First-principles data

hexagonal Pt<sub>3</sub>Ti<sub>5</sub>O (space group P6<sub>3</sub>/mcm, #193)
functional: r2SCAN
field gradient Vzz (O): -3.26 ×10²¹ V/m²
field gradient's asymmetry (O): 0.00
quadrupole coupling size (O): 2.02 MHz
highest NQR line (O): 0.605 MHz